Within hybrid DFT (HSE06), K on Si's site in Si2CN4 (Aea2) (remark: the host's gap may be too narrow) is found to have a (+/3+) charge transition level above the VBM of 1.29 eV, a (+/3+) charge transition level below the CBM of 4.49 eV, a (-/+) charge transition level above the VBM of 1.77 eV, a (-/+) charge transition level below the CBM of 4.01 eV, a (2-/-) charge transition level above the VBM of 1.95 eV and a (2-/-) charge transition level below the CBM of 3.83 eV.